At the HSE06-D3(BJ)//r2SCAN+rVV10 level, the etch step (*Ge)(*GeH)2GeH + CF2(g) → (*Ge)(*GeH)GeH-CF2-*GeH (CF2 inserting into the Ge-Ge chain bond) on Ge(110), with one H on each top Ge atom (1.36 nm² cell) (remark: not checked against measurements) shows an adsorption energy before reaction (negative if bound) of -0.14 eV and a reaction energy (from the separated reactants to the product) of -1.22 eV.
At the RPBE//r2SCAN+rVV10 level, the reaction O-ZnMe* + H2O → O-Zn(OH)* + CH4 (co-reactant's ligand exchange; following O-H* + ZnMe2 → O-ZnMe* + CH4; the grafted Zn is bonded to one O and two OH of the surface) on β-phase Ga₂O₃(010) surface after hydroxylation, with areal densities of 5.8 nm⁻² for terminal OH and 5.8 nm⁻² for bridging OH (surface supercell of 1.37 nm²) (remark: not checked against measurements) shows an adsorption energy before reaction (negative if bound) of -0.09 eV, a reaction energy (from the separated reactants to the separated products) of 0.28 eV, a reaction energy (from the separated reactants to the separated products, at the best site found) of -0.74 eV, a reaction energy (from the separated reactants to the adsorbed products, before desorption) of 0.49 eV and a desorption energy of the gaseous product of -0.21 eV.
At the RPBE//r2SCAN+rVV10 level, the reaction N-H* + FeCp2 → N-Fe(C5H5)* + CpH (first ligand exchange) on β-Si₃N₄(0001) bearing 6.0 NH₂ groups and 6.0 NH groups per nm² (surface supercell of 1.50 nm²) (remark: not checked against measurements) shows an adsorption energy before reaction (negative if bound) of 0.24 eV, a reaction energy (from the separated reactants to the separated products) of 2.32 eV, a reaction energy (from the separated reactants to the separated products, at the best site found) of 2.46 eV, a reaction energy (from the separated reactants to the adsorbed products, before desorption) of 2.54 eV and a desorption energy of the gaseous product of -0.21 eV.
According to HSE06-D3(BJ)//r2SCAN+rVV10, the reaction O-H* + SiH3Cl → O-SiH3* + HCl (first ligand exchange) on amorphous SiO2 with 4.1 OH per nm² (1.45 nm² cell) (remark: not checked against measurements; one patch of a glass that a learned potential made) has an adsorption energy before reaction (negative if bound) of -0.64 eV, a reaction energy (from the separated reactants to the separated products) of -0.13 eV, a reaction energy (from the separated reactants to the separated products, at the best site found) of -0.25 eV, a reaction energy (from the separated reactants to the adsorbed products, before desorption) of -0.54 eV and a desorption energy of the gaseous product of 0.41 eV.